Calculations on wurtzite AlN with 33.3% Sc on the cation sublattice ((0001) film at 0% biaxial strain, one quasi-random Al32Sc16N48 cell) with r2SCAN+rVV10 (remark: this method missed its lab check) yield a thickness-mode electromechanical coupling coefficient kt² of 21.0 %.
With HSE06, we obtain for wurtzite Al0.67Sc0.33N co-doped with Zn (4.17% of cation sites) and Ti (4.17% of cation sites) (stress-free, one quasi-random Al28Sc16Ti2Zn2N48 cell) (remark: the same calculation in r2SCAN+rVV10 missed its lab check) a thickness-mode electromechanical coupling coefficient kt² of 23.2 %.
With HSE06, we obtain for wurtzite Al0.83Sc0.17N with 8.33% In on the cation sublattice (stress-free, one quasi-random Al36Sc8In4N48 cell) (remark: the same calculation in r2SCAN+rVV10 missed its lab check) a thickness-mode electromechanical coupling coefficient kt² of 11.0 %.
With r2SCAN, we obtain for wurtzite GaN with 33.3% Lu on the cation sublattice ((0001) film at -3% biaxial strain, one quasi-random Ga32Lu16N48 cell) (remark: not checked against measurements) a thickness-mode electromechanical coupling coefficient kt² of 2.2 %.
With r2SCAN, we obtain for wurtzite AlN with Mg on 8.33% of the cation sites and Si on 8.33% of the cation sites ((0001) film at -3% biaxial strain, one quasi-random Al40Mg4Si4N48 cell) (remark: the same calculation in r2SCAN+rVV10 missed its lab check) a thickness-mode electromechanical coupling coefficient kt² of 2.5 %.
Calculations on wurtzite Al0.67Sc0.33N co-doped with Ca (8.33% of cation sites) and Si (8.33% of cation sites) (stress-free, one quasi-random Al24Sc16Si4Ca4N48 cell) with HSE06 (remark: the same calculation in r2SCAN+rVV10 missed its lab check) yield a thickness-mode electromechanical coupling coefficient kt² of 19.8 %.
Calculations on wurtzite AlN co-doped with Mg (8.33% of cation sites) and Ta (4.17% of cation sites) (stress-free, one quasi-random Al42Mg4Ta2N48 cell) with r2SCAN (remark: the same calculation in r2SCAN+rVV10 missed its lab check) yield a thickness-mode electromechanical coupling coefficient kt² of 8.8 %.
With r2SCAN, we obtain for wurtzite GaN with Ca on 8.33% of the cation sites and Ge on 8.33% of the cation sites (stress-free, one quasi-random Ga40Ca4Ge4N48 cell) (remark: not checked against measurements) a thickness-mode electromechanical coupling coefficient kt² of 1.7 %.
With PBEsol, we obtain for wurtzite GaN with 16.7% Lu on the cation sublattice ((0001) film at +2% biaxial strain, one quasi-random Ga40Lu8N48 cell) (remark: not checked against measurements) a thickness-mode electromechanical coupling coefficient kt² of 9.0 %.
Calculations on wurtzite Al0.67Sc0.33N with As on 4.17% of the anion sites (stress-free, one quasi-random Al32Sc16N46As2 cell) with PBEsol (remark: the same calculation in r2SCAN+rVV10 missed its lab check) yield a thickness-mode electromechanical coupling coefficient kt² of 14.2 %.
Calculations on wurtzite GaN co-doped with Mg (25% of cation sites) and Nb (12.5% of cation sites) (stress-free, one quasi-random Ga30Mg12Nb6N48 cell) with HSE06 (remark: not checked against measurements) yield a thickness-mode electromechanical coupling coefficient kt² of 4.6 %.
Calculations on wurtzite AlN with Mg on 8.33% of the cation sites and Sn on 8.33% of the cation sites (stress-free, one quasi-random Al40Mg4Sn4N48 cell) with r2SCAN+rVV10 (remark: this method missed its lab check) yield a thickness-mode electromechanical coupling coefficient kt² of 8.3 %.